First-principles data

At the r²SCAN ΔSCF on r²SCAN+rVV10 geometries level, a surface Ta atom (bonded to 5 N, and to Cl of the adsorbate; level with the adsorbate-free surface's top heavy atom) beside reacted Cl2 (split into 2 × Cl (on Ta)) on distorted, bare (100) slab of cubic TaN (coverage 0.65 per nm²) (remark: its lab check passed, but had no case like this; the thin slab distorts; the surface is metastable, as it has a lower form; the slab is probably too thin, so it may be 0.4 eV off; other products may be lower) shows a core-level Ta 4f7/2 binding-energy shift (relative to the substrate's own line) of 0.30 eV, an initial-state part of the Ta 4f7/2 shift (relative to the substrate's own line) of 0.09 eV and a final-state (screening) part of the Ta 4f7/2 shift (relative to the substrate's own line) of 0.21 eV.